Computed values

With MS2, we obtain for FeCuMn4O8 [F-43m] (remark: not the ground state) a N(E) within ~0.4 eV of E_F of 0.538 states/eV per atom, an electron spin polarization in an energy window around E_F of -99.20 % and a largest atomic spin magnetic moment of 3.689 μB.
Calculations on HfTaAlC [P-3m1] (P-3m1 order with 0% unlike pairs) with r2SCAN yield a N(E) within ~0.4 eV of E_F of 0.303 states/eV per atom.
With RPBE, we obtain for SnGeSi [Pmm2] (-1.5% strain applied along the [001] axis) a N(E) within ~0.4 eV of E_F of 0.089 states/eV per atom.
Calculations on Mg10ZnPb [P-62m] (-0.75% biaxial strain in the (0001) plane) with PBEsol yield a N(E) within ~0.4 eV of E_F of 0.393 states/eV per atom, a strain-induced change in total energy of 0.376 meV atom⁻¹ and an average of the two in-plane principal stresses (tension taken as positive) of -0.529 GPa.
With PBEsol, we obtain for HfZr3Ti2N6 [Amm2] (+1.5% equibiaxial strain in (001)) a N(E) within ~0.4 eV of E_F of 0.372 states/eV per atom, a strain-induced change in total energy of 9.454 meV atom⁻¹ and an average of the two in-plane principal stresses (tension taken as positive) of 8.901 GPa.
Calculations on W3PtS2Se6 [P3m1] with GFN1-xTB (tight binding) yield a N(E) within ~0.4 eV of E_F of 0.217 states/eV per atom.
Calculations on LiPbTiH6 [P4/nmm] with vdW-DF-cx yield a N(E) within ~0.4 eV of E_F of 0.323 states/eV per atom, an electron spin polarization in an energy window around E_F of 69.99 % and a largest atomic spin magnetic moment of 0.651 μB.
Measurements on unstrained Fe3O4 (Fd-3m) find an ordered moment of 4 μB (powder, for Fe, 298 K, A (tetrahedral) site, room temperature uncertain). Calculations on magnetite (Fe3O4) [Fd-3m] (-1% strain applied along the [001] axis) with LDA yield a N(E) within ~0.4 eV of E_F of 0.534 states/eV per atom, an electron spin polarization in an energy window around E_F of -59.25 % and a largest atomic spin magnetic moment of 3.406 μB.
With PBEsol, we obtain for VNbO4 [P-421m] (on the lattice of TaNbO4) a N(E) within ~0.4 eV of E_F of 0.430 states/eV per atom, an electron spin polarization in an energy window around E_F of 86.07 % and a largest atomic spin magnetic moment of 1.397 μB.
With MS2, we obtain for Sr2ZrRuO6 [P4/mcc] a N(E) within ~0.4 eV of E_F of 0.184 states/eV per atom, an electron spin polarization in an energy window around E_F of -82.07 % and a largest atomic spin magnetic moment of 1.418 μB.
Calculations on MoReS4 [P-3m1] with LDA yield a N(E) within ~0.4 eV of E_F of 0.451 states/eV per atom.
Calculations on Cu4S3Se [P3m1] with PBE+D3(BJ) yield a N(E) within ~0.4 eV of E_F of 0.821 states/eV per atom.
Calculations on Co3CdN [Pm-3m] (ferromagnetic order) with PBEsol yield a N(E) within ~0.4 eV of E_F of 0.981 states/eV per atom, an electron spin polarization in an energy window around E_F of -44.72 % and a largest atomic spin magnetic moment of 1.026 μB.
With r2SCAN, we obtain for Nb3GeO8 [P4/mmm] (remark: doubtful) a N(E) within ~0.4 eV of E_F of 0.383 states/eV per atom.
With PBEsol, we obtain for PdPt2Co3O6 [C2/m] (pressurized to 16 GPa) a N(E) within ~0.4 eV of E_F of 0.249 states/eV per atom.
With LDA, we obtain for CsKNO8Cl [I-4m2] (remark: doubtful: the average over energy may be far from the value at the Fermi level itself, and can even change the other way) a N(E) within ~0.4 eV of E_F of 0.616 states/eV per atom.
With PW91, we obtain for RhCo [P-3m1] a N(E) within ~0.4 eV of E_F of 1.288 states/eV per atom and a largest atomic spin magnetic moment of 1.730 μB.
With LDA, we obtain for Mn3GaN [Pm-3m] (no spin) a N(E) within ~0.4 eV of E_F of 1.374 states/eV per atom.
Calculations on Pt4S3Se3Te2 [Pm] with LDA yield a N(E) within ~0.4 eV of E_F of 0.264 states/eV per atom.
With LDA, we obtain for W3ReS8 [Pmm2] (+1.2% uniaxial strain along [001]) a N(E) within ~0.4 eV of E_F of 0.219 states/eV per atom.
Calculations on HfZrTa2S8 [P2/m] with LDA yield a N(E) within ~0.4 eV of E_F of 0.352 states/eV per atom.
With optB88-vdW, we obtain for Ta3VS10 [Pmm2] (at 3 GPa) a N(E) within ~0.4 eV of E_F of 0.453 states/eV per atom.
Calculations on NbSeS [P-3m1] (in the unit cell of MoSeS) with rev-vdW-DF2 yield a N(E) within ~0.4 eV of E_F of 0.769 states/eV per atom.
Calculations on VW4Si10 [I4/mmm] with PBE yield a N(E) within ~0.4 eV of E_F of 0.214 states/eV per atom.